We ran LAK on r2SCAN geometries on a Zn atom (neighbours O at 1.91, 2.09 and 2.09 Å; H at 1.60 Å; nearest metal Ga at 2.82 Å; 1.6 Å from the defect) at an O vacancy holding one H (charge -1; as H on metal; the missing O was bonded to 2 In and 1 Zn; nearest metals In at 1.8 Å, In at 1.8 Å, Zn at 2.0 Å, Ga at 3.0 Å and Ga at 3.4 Å) in amorphous InGaZnO4 generated with a cooling rate of 3 K/ps (remark: such values missed their lab check; a learned potential made the glass; metals trap two of the electrons, and in HSE06 such forms are almost never as stable as charge +1) and found that its quadrupole coupling C_Q of ⁶⁷Zn is 27.4 MHz and its field-gradient asymmetry η is 0.59.
We ran r2SCAN on a Zn atom (bonded to 4 O; 3.14 Å from the defect) at an O vacancy (charge 0; the missing O was bonded to 2 Ga and 1 Zn; nearest metals Ga at 1.3 Å, Ga at 1.7 Å, Zn at 2.3 Å, Ga at 3.1 Å and Zn at 3.1 Å) in a-InGaZnO (In:Ga:Zn = 1:3:6) (remark: such values missed their lab check; a learned potential made the glass) and found that its quadrupole coupling C_Q of ⁶⁷Zn is -22.4 MHz and its field-gradient asymmetry η is 0.32.
When a Zn atom (bonded to 4 O; 2.40 Å from the defect) at interstitial H (charge +1; as a hydroxyl; nearest metals Zn at 2.3 Å, Zn at 2.4 Å, Zn at 2.4 Å, In at 2.5 Å and Zn at 2.6 Å) in a-InGaZnO (In:Ga:Zn = 1:1:4) is calculated with r2SCAN (remark: such values missed their lab check; a learned potential made the glass; includes a lasting rearrangement of the glass), the quadrupole coupling C_Q of ⁶⁷Zn is 21.1 MHz and the field-gradient asymmetry η is 0.41.
When a Zn atom (bonded to 4 O; 3.64 Å from the defect) at an O vacancy (charge 0; the missing O was bonded to 1 In and 3 Zn; nearest metals Zn at 1.4 Å, Zn at 1.8 Å, In at 2.0 Å, Zn at 2.5 Å and Zn at 3.1 Å) in amorphous In-Zn oxide (In:Zn = 1:3) is calculated with HSE06 on r2SCAN geometries (remark: such values missed their lab check; a learned potential made the glass; the structure isn't a minimum in HSE06), the quadrupole coupling C_Q of ⁶⁷Zn is 24.4 MHz.
We ran LAK on r2SCAN geometries on a Zn atom (bonded to 5 O; 3.81 Å from the defect) at an O vacancy holding one H (charge -1; as H on metal; the missing O was bonded to 4 Zn; nearest metals Zn at 1.4 Å, Zn at 1.6 Å, Zn at 1.8 Å, Zn at 2.2 Å and Zn at 3.6 Å) in amorphous ternary oxide containing gallium and zinc in a mole ratio of 1 to 5 (remark: such values missed their lab check; a learned potential made the glass; metals trap two of the electrons, and in HSE06 such forms are almost never as stable as charge +1) and found that its quadrupole coupling C_Q of ⁶⁷Zn is -12.5 MHz.
When a Zn atom (neighbours O at 1.94, 1.97 and 2.09 Å; H at 1.67 Å; nearest metal Zn at 2.63 Å; 1.67 Å from the defect) at an O vacancy holding one H (charge +1; as H on metal; the missing O was bonded to 1 In and 2 Zn; nearest metals Zn at 1.8 Å, Zn at 1.9 Å, In at 2.8 Å, Zn at 2.8 Å and Zn at 3.3 Å) in a-InGaZnO (In:Ga:Zn = 1:1:2) is calculated with HSE06 on r2SCAN geometries (remark: such values missed their lab check; a learned potential made the glass), the quadrupole coupling C_Q of ⁶⁷Zn is 21.1 MHz and the field-gradient asymmetry η is 0.68.
When a Zn atom (bonded to 5 O; 3.24 Å from the defect) at interstitial H (charge -1; as H on metal; nearest metals Zn at 1.8 Å, In at 1.9 Å, Zn at 2.8 Å, Ga at 3.0 Å and Zn at 3.2 Å) in a-InGaZnO (In:Ga:Zn = 1:2:1) is calculated with r2SCAN (remark: such values missed their lab check; a learned potential made the glass; usually not the lowest form at this charge; includes a lasting rearrangement of the glass), the quadrupole coupling C_Q of ⁶⁷Zn is 18.8 MHz and the field-gradient asymmetry η is 0.83.
We ran r2SCAN with semicore states on a Zn atom (bonded to 5 O at 1.93 to 2.44 Å) in a-InGaZnO (In:Ga:Zn = 3:1:2) (no defects, quench #3) (remark: such values missed their lab check; a learned potential made the glass) and found that its quadrupole coupling C_Q of ⁶⁷Zn is -21.0 MHz.
We ran r2SCAN on a Zn atom (bonded to 4 O; 3.61 Å from the defect) at an O vacancy holding one H (charge -1; as H on metal; the missing O was bonded to 3 In; nearest metals In at 2.1 Å, In at 2.1 Å, In at 2.2 Å, Ga at 3.3 Å and In at 3.3 Å) in a-InGaZnO (In:Ga:Zn = 2:1:2) (remark: such values missed their lab check; a learned potential made the glass; metals trap two of the electrons, and in HSE06 such forms are almost never as stable as charge +1; the sign means little, as η is near 1) and found that its quadrupole coupling C_Q of ⁶⁷Zn is 25.3 MHz and its field-gradient asymmetry η is 0.91.
We ran r2SCAN with semicore states on a Zn atom (bonded to 5 O at 1.96 to 2.23 Å) in amorphous In-Ga-Zn oxide (In:Ga:Zn = 2:2:1) (defect-free, quenched sample 2) (remark: such values missed their lab check; a learned potential made the glass) and found that its quadrupole coupling C_Q of ⁶⁷Zn is 12.1 MHz.
When a Zn atom (bonded to 4 O; 3.70 Å from the defect) at an O vacancy (charge 0; the missing O was bonded to 2 In and 2 Zn; nearest metals In at 1.4 Å, Zn at 2.2 Å, Zn at 2.6 Å, Zn at 2.6 Å and In at 2.7 Å) in a-InGaZnO (In:Ga:Zn = 5:1:6) is calculated with HSE06 on r2SCAN geometries (remark: such values missed their lab check; a learned potential made the glass), the quadrupole coupling C_Q of ⁶⁷Zn is 15.3 MHz.
We ran HSE06 on r2SCAN geometries on a Zn atom (bonded to 5 O; to 4 O without the defect; 3.07 Å from the defect) at an O vacancy holding one H (charge -1; as H on metal; the missing O was bonded to 3 In and 1 Ga; nearest metals In at 1.6 Å, In at 1.7 Å, In at 2.5 Å, In at 3.3 Å and In at 3.4 Å) in a-InGaZnO (In:Ga:Zn = 4:1:1) (remark: such values missed their lab check; a learned potential made the glass; it may ionize in a larger cell; metals trap two of the electrons, and in HSE06 such forms are almost never as stable as charge +1) and found that its quadrupole coupling C_Q of ⁶⁷Zn is -27.7 MHz.